Computed values

[r²SCAN] chlorine incorporated in place of oxygen in an amorphous oxide of In, Ga and Zn in the atomic ratio 2:2:1, at an O site originally bonded to In at 2.12 Å, Zn at 2.13 Å, In at 2.19 Å, In at 2.25 Å, Fermi level at the conduction band minimum, against ½Cl2 and ½O2 (remark: a learned potential made the glass; not checked against measurements; one site in one model): formation energy in charge state +1 = 1.10 eV
[RPBE//rev-vdW-DF2] the reaction Ru(EtCp)(dmpd)* → Ru(CH3C(CH)CHC(CH2)CH3)(EtCp)* + H* on Ru(0001) precovered with 5.0 O per nm², 1.59 nm² cell, dmpd: 2,4-dimethylpentadienyl (remark: the reactant is unbound in this method, so this means little): activation energy from the adsorbed reactant = 1.41 eV
[HSE06 ΔSCF on r2SCAN geometries] amorphous ternary oxide containing indium and gallium in a mole ratio of 1 to 1, Ga atom (neighbours O at 1.81, 1.84 and 1.92 Å; H at 1.60 Å; nearest metal Ga at 2.93 Å; 1.6 Å from the defect) at an O vacancy holding two H (charge 0; as two H on metals; the missing O was bonded to 1 In and 2 Ga; nearest metals Ga at 1.8 Å, In at 2.1 Å, Ga at 2.9 Å, Ga at 3.0 Å and Ga at 3.3 Å) (remark: not checked against measurements; a learned potential made the glass; includes a lasting rearrangement of the glass): ΔBE(Ga 2p) relative to the Ga mean in the defect-free film = -0.33 eV
[rev-vdW-DF2//r2SCAN+rVV10] amorphous SiO2 with 4.1 OH per nm², reaction O-H* + Ru(tmm)(CO)3 → O-Ru(CO)3(tmm·H)* (Ru(tmm)(CO)3 = tricarbonyl(trimethylenemethane)ruthenium) at a full inhibitor layer of (dimethylamino)trimethylsilane (bound by SiMe3(NMe2) + H* → SiC3H9* + C2H7N; 2.8 per nm²), 1.45 nm² cell (remark: not checked against measurements; one patch of a glass that a learned potential made; the slab has a lower form): adsorbed-product state energy with respect to the isolated reactants = 1.86 eV
[HSE06 on r2SCAN geometries] a-InGaZnO₄ at a low density of 5.53 g/cm³, O atom (bonded to 1 In and 2 Ga at 1.84 to 2.23 Å), defect-free quenched configuration #1 (remark: such values missed their lab check; a learned potential made the glass): ¹⁷O quadrupole coupling constant (C_Q) = 5.35 MHz
[HSE] an O vacancy near the interface of amorphous ZrO2 on amorphous Al2O3, 0.1 Å into the amorphous Al2O3 from interface 1, total charge 0, reaction: the O vacancy + H2 → 2 H on its cations (remark: one path at one site in one model; the H2 is bound to the site; a doubtful saddle; no saddle lies above both ends; not checked against measurements): E_TS − E(site⁰) − E(H₂, gas) = 0.77 eV
[harmonic transition-state theory on optB88-vdW//rev-vdW-DF2] H-elimination step cyclo[CH₂CH₂CH₂CH₂CH₂]* → cyclo[CH₂CH₂CH₂CH₂CH]* + H* on an Al₃Sc(111) slab with Al/Sc termination (remark: the same calculation in rev-vdW-DF2 missed its lab check on barriers): log10(k_f/s⁻¹) at 200 °C = 2.4, log10(k_f/s⁻¹) at 300 °C = 4.1, log10(k_f/s⁻¹) at 400 °C = 5.3, log10 of the reverse rate coefficient in s⁻¹ per surface site at 300 °C, for unit coverages of the reacting species = 4.9, log10 of the probability of reaction per surface impingement from the gas at 300 °C = -7.8
[ωB97M-V//PBE0-D3(BJ)] gas-phase reaction Ge(dmamp)2 → Ge(dmamp) + dmamp, dmamp: 1-dimethylamino-2-methyl-2-propoxo (remark: not checked against measurements): DH_298 (bond dissociation enthalpy) = 405.0 kJ mol⁻¹, G(products) − G(reactants) at 298 K and 1 bar = 337 kJ mol⁻¹, G(products) − G(reactants) at 500 K and 1 bar = 289 kJ mol⁻¹, G(products) − G(reactants) at 700 K and 1 bar = 241 kJ mol⁻¹
[r2SCAN ΔSCF] amorphous InGaZnO_x (In/Ga/Zn molar ratio 3/1/1), O atom (neighbours Ga at 1.85 Å (which has 4 O), Ga at 1.88 Å (4 O), Zn at 1.93 Å (4 O); 2.44 Å from the defect) at interstitial H (charge -1; as H on metal; nearest metals In at 1.8 Å, Ga at 1.8 Å, In at 3.1 Å, Ga at 3.1 Å and In at 3.4 Å) (remark: not checked against measurements; a learned potential made the glass; usually not the lowest form at this charge; without the cell's charged background, about 0.2 eV higher per unit of positive charge): ΔBE(O 1s) relative to the O mean in the defect-free film = 0.08 eV
[HSE] 4H-SiC, point defect Tiᵢ, 4H polytype, charge +2, spin 1, about C3v symmetry, nucleus: Si with 4 C at 1.78 to 2.05 Å and 1 Ti at 2.22 Å, 2.22 Å from the atom with the most spin, mean of 3 alike (remark: the isotropic part lacks core polarization): smallest-magnitude principal value of the ²⁹Si hyperfine tensor = -3.37 MHz, ²⁹Si principal hyperfine coupling constant (intermediate in magnitude) = 5.72 MHz, ²⁹Si principal hyperfine coupling constant of largest magnitude = 6.27 MHz
[HSE06+rVV10 on r2SCAN+rVV10 geometries] single Ir atom on suspended pristine single-layer h-BN, 4% biaxial tension applied (remark: not checked against measurements): energy barrier for passing through the monolayer from the landing site = 3.71 eV
[HSE06 on r2SCAN+rVV10 geometries] wurtzite GaN with Zn on 8.33% of the cation sites and O on 8.33% of the anion sites, stress-free, one quasi-random Ga44Zn4N44O4 cell (remark: this method missed its lab check): theoretical energy band gap (counting any defect levels) = 3.03 eV
[r2SCAN+rVV10] wurtzite AlN with In on 16.7% of the cation sites, (0001) film at 0% biaxial strain, one quasi-random Al40In8N48 cell (remark: not checked against measurements): longitudinal acoustic velocity along c (open circuit) = 9.60 km/s
[RPBE on rescaled rev-vdW-DF2 geometries] H out-diffusion at the Pd(100) surface, 1.6 H atoms/nm², from the lowest-energy site at a depth of 2.15–4.3 Å to the lowest-energy site within 2.15 Å below the surface: overall ΔE‡ (no ZPE correction) = 0.11 eV
[GGA-PBEsol] anatase TiO2 with 1 Lu for Ti and 1 Ta for Ti in 8 formula units, lowest arrangement found, stress-free, space group P2, the ideal anatase cell's axes a ≤ b (remark: the same calculation in PBEsol on the r2SCAN+rVV10 structure missed its lab check): ε_∞ along a = 6.09, ε_∞ along b = 6.09, c-axis electronic dielectric constant = 5.56
[r2SCAN+rVV10] one Al atom on free-standing monolayer 1H-MoS₂ with one S vacancy in the top face, under 2% biaxial tensile strain, saddle-point geometry for through-sheet diffusion: z coordinate relative to the sheet's mid-plane = -0.79 Å, Q_B(Al) = 2.26 e, Hirshfeld moment on Al = 0.04 μ_B, total magnetisation = 1 μ_B, distance of closest approach between Al and S atoms = 2.10 Å, distance of closest approach between Al and Mo atoms = 2.46 Å
[PBE0-D3(BJ)//ωB97X-D3(BJ)] gas-phase dissociative ionization e⁻ + AlMe(nPr) → AlMe⁺ + nPr + 2 e⁻ (remark: not checked against measurements): 0 K thermochemical limit for the reaction = 9.38 eV
[HSE06 on r2SCAN+rVV10 geometries] a free-standing (110) film of 4 cation layers cut from rutile (P42/mnm) TiO2, 2×1 cell, with 1 × (O replaced by 2 F) on each face per 38 Å² cell (remark: not checked against measurements; the k-mesh can miss a band edge): electron affinity from the bulk CBM, averaged over both surfaces = 5.48 eV
[ωB97X-D3(BJ)] gaseous (CF3)2CHOH, name: hexafluoroisopropanol: zero-point energy E_ZP = 1.716 eV
[r2SCAN+rVV10] vacancy-compensated Al-doped Pca2₁ ZrO₂, Al on 6.25% of cation sites and vacancies on 1.56% of O sites, biaxially strained (-1%) (111) film, single Zr₃₀Al₂O₆₃ SQS, coherent polarization reversal, O-crossing path through Pbcm (cation planes traversed) (remark: the polar phase is strongly distorted): mean anion shift relative to the cation sublattice = 0.778 Å, effective anion charge averaged over the switching path = -2.01 e
[ωB97M-V//r2SCAN+rVV10] WF₆ adsorbate on monoclinic HfO₂(001) bearing 7.6 bridging F per nm² from fluorination, adsorbed as the whole molecule, 0.95 per square nanometre (remark: not checked against measurements; one of several forms of this termination; the surface is metastable, as it has a lower form): adsorption energy, negative when adsorption is favourable = -1.61 eV
[r2SCAN on r2SCAN+rVV10 geometries] non-crystalline SiO₂ with 1 mol of OH per 6 mol of Si (simulation cell Si₃₆O₇₅H₆), reaction Si-OH + HCl → Si-Cl + H2O of one molecule with one Si-OH bond, attack at Si with 4 O nearest neighbors, breaking a typical 1.62 Å bond to O, which has 1 H and 1 Si as neighbors and a bond angle of 122° (remark: not checked against measurements; the glass is a bond-switching model): energy of the pre-reaction complex relative to the gas-phase molecule and the bare glass = -0.13 eV
[CCSD(T)//ωB97X-D3(BJ)] gaseous HfCl2Br, name: bromodichlorohafnium (remark: not checked against measurements): first vertical ionization energy = 7.93 eV, adiabatic ionization energy = 7.73 eV, E(neutral) − E(anion) with both at the neutral equilibrium geometry = 1.41 eV, adiabatic electron affinity = 1.46 eV, vertical detachment energy of the anion = 1.54 eV
[HSE06 on r2SCAN geometries] amorphous InGaZnO_x (In/Ga/Zn molar ratio 3/1/2), O atom (bonded to 1 In, 1 Ga and 2 Zn; 2.77 Å from the defect) at an O vacancy holding one H (charge +1; as H on metal; the missing O was bonded to 1 In and 3 Zn; nearest metals Zn at 2.0 Å, In at 2.1 Å, Zn at 2.4 Å, Zn at 2.5 Å and Zn at 3.4 Å) (remark: such values missed their lab check; a learned potential made the glass): ¹⁷O quadrupole coupling constant (C_Q) = 2.80 MHz